compound, symmetry, case, theory, remark, result
α-cristobalite SiO₂(101) slab bearing 4.9 single silanols (≡Si-OH) per square nanometer of surface, -, "band of the symmetric C-H stretch of CH3 bonded to N (6 modes per cell) at the reacting site before the step O-Mo(NMe2)3* → O-MoH(NMe2)2* + MeN=CH2 (earlier: Mo(NMe2)4 binds at O-H and loses NMe2 as HNMe2), computational cell 1.6 nm² in area", r2SCAN+rVV10, such values missed their lab check in r2SCAN+rVV10, minimum harmonic wavenumber among the band's modes 2950 cm-1; highest harmonic frequency in the band 2968 cm-1
amorphous SiBCN with 8% H (modelled as Si28B24N54C8H10), -, "reaction B-C + CH3OH → B-OCH3 + H-C of one molecule with one B-C bond, at one 1.42 Å bond picked for a low product, with the attacked B bonded to 1 N and 1 C, and the leaving C to 1 B and 2 Si at angles of 117° and 125° to the bond, in the product", r2SCAN+rVV10, the glass is a bond-switching model; the molecule splits at another bond first; the attacked bond doesn't fully break, q_Bader(attacked B) 2.24 e; net atomic charge of the leaving C from Bader analysis -2.04 e; Bader charge of the oxygen from the molecule -1.39 e; Bader charge on the transferred H atom 0.06 e
monoclinic HfO2, P21/c, "W on Hf's site next to a vacancy of O, on the O site with 3 Hf neighbours at a mean 2.08 Å, net spin 2 μB at charge +2 and 1 μB at charge +1, in a metastable form at charge +2 and +1", DD-r2SCAN + one-dimensional multiphonon theory with HSE06 coupling, "other routes probably dominate; such values missed their lab check badly, and real capture can be far faster", "direct non-radiative multiphonon capture cross-section for electrons at room temperature, defect initially in charge state +2 7.2e-23 cm²"
the reaction AlH(CH3)* → Al(CH3)* + H* on Al-terminated NiAl(100), -, -, harmonic transition-state theory on optB88-vdW//rev-vdW-DF2, the same calculation in rev-vdW-DF2 missed its lab check on barriers, "log10 of the rate constant of the forward reaction in s⁻¹ at 200 °C 9.7; log10 of the rate constant of the forward reaction in s⁻¹ at 300 °C 10.3; log10 of the rate constant of the forward reaction in s⁻¹ at 400 °C 10.8; log10 of the site-normalized backward rate constant in s⁻¹ at unit coverages, 300 °C 7.3"
WF₆ on hydroxylated monoclinic ZrO₂(001) with 7.5 bridging OH per nm², -, "molecular adsorption, coverage 0.93 nm⁻²", r2SCAN+rVV10, "at best metastable, as a reacted form is lower in r2SCAN+rVV10", net charge of the adsorbed species by Bader partitioning -0.38 e; change in vacuum level on adsorption 1.05 eV
"strontium-doped Hf₀.₅Zr₀.₅O₂, antipolar orthorhombic phase (Pbca), 3.12% of cation sites doped, 1.56% of oxygen sites vacant as compensation", -, "on a (111) polar-phase template at +3% epitaxial strain, in its own energetically favored orientation, one Zr₁₆Hf₁₅SrO₆₃ quasirandom configuration", HSE06 on r2SCAN+rVV10 geometries, not checked against measurements, "HOMO energy relative to the polar Pca2_1 film, anion-aligned -0.05 eV; conduction-band offset relative to the polar Pca21 film (anion-aligned) 0.17 eV"
InGaZnO4, P2/m, "Li on Zn's site next to Li on Zn's site, with its cations ordered, net spin 1 μB at charge -1 and 0 μB at charge -2", HISS + one-dimensional multiphonon theory with HSE06 coupling, "the pair isn't bound at some charges; the carrier changes its orbital on the way; from an extrapolated curve; other routes probably dominate; such values missed their lab check badly, and real capture can be far faster", "direct nonradiative multiphonon hole capture cross section at room temperature, initial charge state -2 1.8e-15 cm²"
amorphous gallium zinc oxide with an atomic Ga:Zn ratio of 1:5, -, "Zn atom (bonded to 4 O; 3.93 Å from the defect) at an O vacancy holding one H (charge +1; as H on metal; the missing O was bonded to 1 Ga and 2 Zn; nearest metals Zn at 1.7 Å, Zn at 1.9 Å, Ga at 2.4 Å, Zn at 2.8 Å and Zn at 2.8 Å)", LAK on r2SCAN geometries, such values missed their lab check; a learned potential made the glass, ⁶⁷Zn NQCC (C_Q) 34.8 MHz
clean anatase-TiO₂(101) slab, -, "Si atom (bonded to 3 C and Cl) of intact adsorbed SiMe3Cl, surface coverage 0.86 nm⁻²", PBEsol ΔSCF on r2SCAN+rVV10 geometries, "its lab check passed, but had no case like this; at best metastable, as a reacted form is lower", "EB(Si 2p3/2) (adsorbate-free surface E_vac = 0, calibrated to one experimental line) 106.71 eV"
bare Rh(111) surface, -, "C atom (in C4H10NSi; bonded to 3 H and C; one of 2 alike) of reacted SiH3(NEt2) (split into C4H10NSi (on Rh) and 3 × H (on Rh)), surface coverage 1.01 nm⁻²", r2SCAN ΔSCF on r2SCAN+rVV10 geometries, "its lab check passed, but had no case like this; other products may be lower; the hole is probably overscreened in this small cell; a charge-transfer final state, so the main line may lie higher", "EB(C 1s) (EF = 0, calibrated to one experimental line) 284.62 eV"
Al(CH₃)₃(a) → Al(CH₃)₂(a) + CH₃(a) on aluminum-precovered ruthenium (101̄5) at 5.9 Al nm⁻², -, slab area 1.35 × 10⁻¹⁴ cm² per cell, harmonic transition-state theory on RPBE//rev-vdW-DF2, "an adsorbed state may be short-lived; it may split as it lands; no saddle, as the path falls straight to the products; may be too fast, as any rise to the separated fragments isn't counted; further bonds break past the saddle", log10 of the rate constant of the forward reaction in s⁻¹ at 200 °C 12.8; log10 of the rate constant of the forward reaction in s⁻¹ at 300 °C 12.9; log10 of the rate constant of the forward reaction in s⁻¹ at 400 °C 12.9
O vacancy with added H and F near the interface of nitrided SiO2 on the polar faces of 4H-SiC, -, "0.9 Å from interface 1 on the nitrided amorphous SiO₂ side, Si face (0001) of 4H-SiC", r2SCAN, one site in one model; not checked against measurements, "energy released on binding free H and F atoms, with the system held at charge +2 throughout 9.33 eV; energy released on binding free H and F atoms, with the system held at charge +1 throughout 8.22 eV; energy released on binding free H and F atoms, with the system held at charge 0 throughout 8.63 eV; binding energy (positive if bound) relative to a free H atom and a free F atom (Fermi level at the VBM of 4H-SiC) 9.07 eV; binding energy (positive if bound) relative to a free H atom and a free F atom (Fermi level at mid-gap of 4H-SiC) 8.63 eV; binding energy (positive if bound) relative to a free H atom and a free F atom (Fermi level at the CBM of 4H-SiC) 8.63 eV"